| compound | space group | system | theory | volume per atom [Å3/atom] |
|---|---|---|---|---|
| Al<sub>4</sub>As<sub>3</sub>Sb | R3m | (10-10) plane strained biaxially by +1.2% | GFN1-xTB (tight binding) | 22.9 |
| GeSiN<sub>2</sub> | R3m | (0001) plane strained biaxially by +2% | LDA | 13.4 |